Calculations on B2Cr (R-3m) with PBEsol, quasi-harmonic to first order yield a direction-averaged linear CTE at 300 K from PBEsol of 5.1 ppm/°C, an average linear thermal expansion coefficient from 300 to 1000 K calculated with PBEsol of 7.1 ppm/°C, an average Grüneisen parameter at 300 K (PBEsol) of 1.34 and a thermal pressure coefficient αK_T at 300 K (PBEsol) of 4.39 MPa/K. Experiment gives B2Cr (AlB2 type, P6/mmm) a linear thermal expansion coefficient of 11 10⁻⁶/K.